monoclinic NaTlFeCl5 (C2/c)
functional: r2SCAN+U+rVV10
thallium 6s occupation number per atom: 2.0
DOS-weighted average of E − E_VBM over occupied Tl 6s states: -2.71 eV
thallium 6p occupation number per atom: 0.7
iron 3d occupation number per atom: 5.8
DOS-weighted average of E − E_VBM over occupied Fe 3d states: -5.92 eV
chlorine 3p occupation number per atom: 5.5

Cu3PTe4 (Pmn21)
functional: r2SCAN+rVV10
average Bader volume per Cu atom: 16.5 Å3
average Bader volume per P atom: 21.5 Å3
average Bader volume per Te atom: 32.5 Å3

monoclinic Sc2MgAu6 (C2/m)
functional: DFT-r2SCAN
bare Drude plasma energy: 4.22 eV
lowest bare plasma energy over all polarisations: 3.78 eV
lowest bulk plasmon energy: 10.95 eV
opaque-surface solar absorptance α_sol: 44 %
fraction of daylight transmitted by a 10-nm-thick film: 30 %
spectral extent of optical hyperbolicity: 0.00 eV

trigonal Rb3SrMg2F9 (P-3m1)
functional: DFT-r2SCAN
rubidium 4p occupation number per atom: 6.0
DOS-weighted average of E − E_VBM over occupied Rb 4p states: -6.90 eV
fluorine 2p occupation number per atom: 5.8
DOS-weighted average of E − E_VBM over occupied F 2p states: -0.92 eV